PBEsol predicts that the band of the Ga-O stretch of OH bonded to Ga (mixed with the motion of the slab's own bonds; 6 modes per cell) on GaAs(110) with all Ga on-top sites singly occupied by OH and all As on-top sites by H (1.4 nm² cell) (remark: not checked against measurements) has an I$_{IR}$ per cell (E ⊥ surface) of 93 km/mol.
rev-vdW-DF2 predicts that the reaction CCHCHCCCHO* + O* → CCHCHCCCO* + OH* on Rh(211) (remark: this method missed its lab check) has an E$_{act}$ vs. separately adsorbed reactants of 1.36 eV.